Formula  Symmetry  Case  Functional  ΔE relative to the Pmm2 ordered structure (46% unlike pairs) [meV/atom]
Pb3SnSeTe2S  Pmm2  Pmm2 order with 62% unlike pairs  r²SCAN  15.16